Simulation summary

| crystal | space group | system | theory | remark | result |
|---|---|---|---|---|---|
| Nb3B5 | P-62m | - | r²SCAN, for the best-conducting or the mean polarisation | - | energy ħω_pl of the lowest plasma resonance (highest-conductivity or mean polarisation) 23.12 eV |
| Be<sub>2</sub>PtRu | Fm-3m | - | r²SCAN, for the best-conducting or the mean polarisation | above a zero of ε1 at 2.60 eV that is too damped to count | energy ħω_pl of the lowest plasma resonance (highest-conductivity or mean polarisation) 23.79 eV |
| OsAgO<sub>2</sub>Cl<sub>2</sub> | Amm2 | - | r²SCAN, for the best-conducting or the mean polarisation | - | energy ħω_pl of the lowest plasma resonance (highest-conductivity or mean polarisation) 2.54 eV |
| ZrRu2Zn | Fm-3m | - | r²SCAN, for the best-conducting or the mean polarisation | - | energy ħω_pl of the lowest plasma resonance (highest-conductivity or mean polarisation) 14.64 eV |
| 1T-TaTe<sub>2</sub> | P-3m1 | - | r²SCAN+rVV10, for the best-conducting or the mean polarisation | - | energy ħω_pl of the lowest plasma resonance (highest-conductivity or mean polarisation) 18.59 eV |
| Hf<sub>2</sub>SbN<sub>2</sub> | P-3m1 | wavelength: 633, thickness: 10 | r²SCAN, for the best-conducting or the mean polarisation | - | energy ħω_pl of the lowest plasma resonance (highest-conductivity or mean polarisation) 15.97 eV; threshold energy for interband transitions to give ε″ = 1 (most conductive or averaged polarisation) 0.82 eV |
| Ca3SnF4 | P4/mmm | - | r²SCAN+rVV10, for the best-conducting or the mean polarisation | - | energy ħω_pl of the lowest plasma resonance (highest-conductivity or mean polarisation) 2.44 eV |
| HfSbTe | Immm | wavelength: 633, thickness: 10 | r²SCAN+D4, for the best-conducting or the mean polarisation | - | energy ħω_pl of the lowest plasma resonance (highest-conductivity or mean polarisation) 18.39 eV |
| NbPd3In2 | P4/mmm | - | r²SCAN, for the best-conducting or the mean polarisation | above a zero of ε1 at 1.96 eV that is too damped to count | energy ħω_pl of the lowest plasma resonance (highest-conductivity or mean polarisation) 11.80 eV |
| IrAlSi | F-43m | - | r²SCAN, for the best-conducting or the mean polarisation | - | energy ħω_pl of the lowest plasma resonance (highest-conductivity or mean polarisation) 21.21 eV |
| D022 Al<sub>3</sub>Ti | - | - | r²SCAN, for the best-conducting or the mean polarisation | - | energy ħω_pl of the lowest plasma resonance (highest-conductivity or mean polarisation) 16.69 eV |
| AlTa<sub>2</sub>ZrC<sub>2</sub> | P6<sub>3</sub>/mmc | - | r²SCAN, for the best-conducting or the mean polarisation | above a zero of ε1 at 0.96 eV that is too damped to count | energy ħω_pl of the lowest plasma resonance (highest-conductivity or mean polarisation) 21.45 eV |
| GaTi<sub>2</sub>N MAX phase | - | - | r²SCAN, for the best-conducting or the mean polarisation | above a zero of ε1 at 0.63 eV that is too damped to count | energy ħω_pl of the lowest plasma resonance (highest-conductivity or mean polarisation) 15.84 eV |
| CdCaLi | Imm2 | wavelength: 670, thickness: 10 | PBEsol, for the best-conducting or the mean polarisation | - | energy ħω_pl of the lowest plasma resonance (highest-conductivity or mean polarisation) 8.20 eV |
| ZrGeTe | P4/nmm | - | r²SCAN+D4, for the best-conducting or the mean polarisation | - | energy ħω_pl of the lowest plasma resonance (highest-conductivity or mean polarisation) 17.83 eV |
| Ba<sub>6</sub>Na<sub>23</sub>B<sub>30</sub> | P4/mmm | wavelength: 800, thickness: 10 | r²SCAN, for the best-conducting or the mean polarisation | - | energy ħω_pl of the lowest plasma resonance (highest-conductivity or mean polarisation) 2.40 eV |
| SnPd<sub>2</sub>Ca | Fm-3m | - | r²SCAN, for the best-conducting or the mean polarisation | - | energy ħω_pl of the lowest plasma resonance (highest-conductivity or mean polarisation) 12.36 eV |
| Sc2Ga5Sn | P4/mmm | - | r²SCAN, for the best-conducting or the mean polarisation | - | energy ħω_pl of the lowest plasma resonance (highest-conductivity or mean polarisation) 14.89 eV |
| Cd<sub>7</sub>SrP | I4mm | - | r²SCAN, for the best-conducting or the mean polarisation | - | energy ħω_pl of the lowest plasma resonance (highest-conductivity or mean polarisation) 9.15 eV |
| Au2CdIn2 | P63/mmc | - | r²SCAN, for the best-conducting or the mean polarisation | - | energy ħω_pl of the lowest plasma resonance (highest-conductivity or mean polarisation) 8.41 eV |
| HgCa<sub>2</sub>N | P6<sub>3</sub>/mmc | - | r²SCAN+rVV10, for the best-conducting or the mean polarisation | above a zero of ε1 at 2.56 eV that is too damped to count | energy ħω_pl of the lowest plasma resonance (highest-conductivity or mean polarisation) 10.87 eV |
| Ga<sub>2</sub>Pd<sub>4</sub>YSr | P-6m2 | wavelength: 800, thickness: 10 | PBEsol, for the best-conducting or the mean polarisation | above a zero of ε1 at 7.14 eV that is too damped to count | energy ħω_pl of the lowest plasma resonance (highest-conductivity or mean polarisation) 11.70 eV |
| Sr2RhHg | Fm-3m | wavelength: 633, thickness: 10 | PBEsol, for the best-conducting or the mean polarisation | above a zero of ε1 at 0.84 eV that is too damped to count | energy ħω_pl of the lowest plasma resonance (highest-conductivity or mean polarisation) 7.32 eV |
| SnPtLa | P-62m | wavelength: 633, thickness: 10 | r²SCAN, for the best-conducting or the mean polarisation | - | energy ħω_pl of the lowest plasma resonance (highest-conductivity or mean polarisation) 13.48 eV |